First-principles data

In2(PCl3)(PF6)2 (space group R3) (gap: G0W0) was studied in the Bethe-Salpeter equation (on r2SCAN's bands, from G0W0's gap), where its computed lowest dipole-allowed excitonic transition energy (using the G_0W_0 gap) equals 5.50 eV. Within PBEsol, IrSb (space group P63/mmc) is found to have a calculated density of 13.51 g/cm³, a formation energy with respect to competing phases of 110 meV per atom and a N(EF) of 0.49 per eV per atom. Within DD-RSH-CAM, LiAl2PS2 (space group I-4m2) is found to have a computed Eg of 3.80 eV. Pr2Fe2O3Te2 (space group I4/mmm) (double counting: following, bands: pbesol, kelvin: 600, wavelength: 633) was studied in PBEsol+DMFT at 600 K with no U on the anions (remark: 4f levels left out), where its paramagnetic band gap in the DMFT optical calculation equals 1.2 eV, its reflectance at a wavelength of 633 nm from dynamical mean-field theory equals 27 %, its α(633 nm) from DMFT equals 2.4 per μm, its photon energy at which an insulator's DMFT absorption coefficient reaches 5 μm⁻¹ equals 2.2 eV and its solar-weighted absorptance of a 200 nm layer from dynamical mean-field theory equals 38 %.